Computed values

Q: What does HSE06 give for B on Ga's site next to Be on Ga's site in wurtzite GaN in P63mc (charge 0, spin 1/2, about Cs symmetry, nucleus: Ga with 4 N at 1.94 to 2.00 Å, 2.81 Å from the atom with the most spin)?
A: The ⁶⁹Ga quadrupole coupling constant is -7.40 MHz, the asymmetry parameter of the electric-field-gradient (EFG) tensor is 0.58, the spin-up minus spin-down electron count in the atom's Voronoi cell is -0.003 electrons, the PAW-sphere s spin population of the atom is -0.001 electrons and the N$_p$↑ − N$_p$↓ in the atom's PAW sphere is -0.003 electrons.

Q: What does PBEsol on HSE06 geometries give for the complex formed by substitutional C on the O site and substitutional S on the O site in beta-gallia (charge +1, spin 1/2, on the O site with 3 Ga at a mean 1.91 Å and the O site with 3 Ga at a mean 1.91 Å, about C1 symmetry, nucleus: Ga with 5 O at 1.92 to 2.09 Å and 1 S at 2.35 Å, 3.32 Å from the atom with the most spin) (remark: this charge is never the stable one)?
A: The ⁶⁹Ga quadrupole coupling constant is 6.91 MHz and the spin-up minus spin-down electron count in the atom's Voronoi cell is 0.012 electrons.